Calculated properties

Within r²SCAN+rVV10, the ligand transfer F* + SOCl2 → Cl* + SOFCl, which hands Cl to a top Mg atom (originally bonded to 5 F) on MgF2(110) slab (1.58 nm² cell) (remark: this method missed its lab check on barriers; a lower path may exist; the product has a lower form) is found to have an overall energy barrier, desorption included (largest energy rise from any state to any later state) of 2.28 eV.
diffusion of N toward the bulk at the stepped Ru(10-15) surface (the most weakly bound atom of an adsorbed layer of 9.9 N atoms/nm² (10 per cell), with the others left on the surface, from its most stable site up to 2.15 Å deep to that 2.15 to 4.3 Å deep) was studied in r²SCAN+rVV10 on rescaled rev-vdW-DF2 geometries (remark: not checked against measurements), where its overall activation energy (no ZPE) equals 2.11 eV.